Simulation summary

C on O's site with added H near the interface of amorphous SiO2 on amorphous InGaZnO4 (model 2), 3.7 Å into the amorphous InGaZnO4 from interface 1 by r2SCAN meta-GGA (remark: one site in one model; the passivant doesn't stay bonded at the defect; its depth differs with its charge; this method missed its lab check) -> O–H separation at charge state +7 0.977 Å, harmonic ν(O-H) at charge state +7 3502 cm⁻¹, anharmonic O-H stretch wavenumber, charge state +7 3256 cm⁻¹, harmonic O–²H stretching frequency, charge state +7 2550 cm⁻¹, anharmonically corrected O-D stretch wavenumber for charge state +7 2419 cm⁻¹
gas-phase dissociation CuF(hfac)⁻ → Cu(hfac)⁻ + F, hfac: hexafluoroacetylacetonato by ωB97M-V//ωB97X-D3(BJ) (remark: not checked against measurements) -> energy of dissociation at 0 K 5.25 eV
HfO$_{2}$/SiO$_{2}$/(001) Si heterostructure, interstitial O (charge -2; 3.1 Å into the amorphous SiO2 from the SiO2/HfO2 interface nearest the channel's upper face; nearest its centre are O at 0.0 Å, Si at 1.6 Å and Si at 1.6 Å) in a stack by PBEsol on HSE06 geometries (remark: atoms' shifts narrowly missed their lab check; one small model of the interface; includes a wider rearrangement of the stack; atoms move off their sites) -> initial-state ΔBE(Si 2p) due to the defect (single atom, lower ΔBE of 2 site types 1.6 Å from defect center) -0.61 eV, initial-state contribution to the defect-induced Si 2p binding-energy shift ΔE$_{B}$ of an individual atom 1.6 Å from the defect center (algebraically higher of 2 distinct shifts at that distance) -0.22 eV, initial-state ΔBE(O 1s) due to the defect (single atom, lower ΔBE of 2 site types 2.5 Å from defect center) -0.51 eV, initial-state contribution to the defect-induced O 1s binding-energy shift ΔE$_{B}$ of an individual atom 2.5 Å from the defect center (algebraically higher of 2 distinct shifts at that distance) -0.13 eV, initial-state O 1s XPS shift produced by the defect at a single atomic site 2.6 Å from its center -0.74 eV, initial-state ΔBE(O 1s) due to the defect (single atom, lower ΔBE of 2 site types 2.7 Å from defect center) -1.20 eV
amorphous Ga-Zn-O with Ga:Zn = 1:2, Ga atom (with a share of the trapped electrons; neighbours O at 1.86, 1.87 and 1.89 Å; nearest metal Ga at 2.62 Å; 1.69 Å from the defect) at an O vacancy (charge 0; the missing O was bonded to 3 Ga and 1 Zn; nearest metals Ga at 1.6 Å, Ga at 1.7 Å, Ga at 2.1 Å, Zn at 2.4 Å and Ga at 3.1 Å) by HSE06 ΔSCF on r2SCAN geometries (remark: not checked against measurements; a learned potential made the glass) -> Ga 2p chemical shift in binding energy, referenced to the average of all Ga sites in the defect-free film -0.29 eV